Calculated properties

Ga2Al3As4P (R3m); GFN1-xTB (tight binding); lowest optical phonon at the zone centre (negative if imaginary) 37.97 cm⁻¹
tetragonal BaTiO3 (P4mm), -0.5% uniaxial strain along [001]; PBE; lowest optical phonon at the zone centre (negative if imaginary) -137.0 cm⁻¹; mean electronic relative permittivity 5.944; long-wavelength refractive index (mean over directions) 2.438; birefringence (extraordinary less ordinary index) -0.199; vs measured: unstrained BaTiO3 (P4mm): electronic permittivity = 5.8 (square of refractive index), refractive index = 2.4 (average); unstrained BaTiO3 (tetragonal, P4mm): size of the birefringence = 0.055 (single crystal, at 589 nm, 298 K, optically negative, nc < na)
4H-Cu (P63/mmc); AM05; lowest optical phonon at the zone centre (negative if imaginary) 88.35 cm⁻¹
Co$_2$SnWO$_7$ (Cm, #8); PET-OMat-S (machine-learned potential); lowest optical phonon at the zone centre (negative if imaginary) -42.79 cm⁻¹
coesite (SiO2) (C2/c); PBEsol; lowest optical phonon at the zone centre (negative if imaginary) 75.93 cm⁻¹
In$_4$TeSe$_2$S (P3m1, #156); r²SCAN+rVV10; lowest optical phonon at the zone centre (negative if imaginary) 18.39 cm⁻¹
ilmenite-type ZnSnO3 (R-3), +0.5% biaxial strain in the (0001) plane; PET-OMat-S (machine-learned potential); lowest optical phonon at the zone centre (negative if imaginary) 102.8 cm⁻¹
Sr2TiSnO6 (Fm-3m); PET-OMat-S (machine-learned potential); lowest optical phonon at the zone centre (negative if imaginary) -130.3 cm⁻¹
BaTiTe2H2 (Pmm2), +2.25% biaxial strain in the (100) plane, other dimensions held; SevenNet-0 (machine-learned potential); lowest optical phonon at the zone centre (negative if imaginary) -598.5 cm⁻¹
CaF2-type platinum dialuminide; PET-MAD-S 1.6 (machine-learned potential); lowest optical phonon at the zone centre (negative if imaginary) 231.8 cm⁻¹
SnBeS$_2$ (P4mm, #99); rev-vdW-DF2; lowest optical phonon at the zone centre (negative if imaginary) -164.3 cm⁻¹
osmium diphosphide (Pnnm, #58), on the lattice of OsAs2; PBE; lowest optical phonon at the zone centre (negative if imaginary) 108.1 cm⁻¹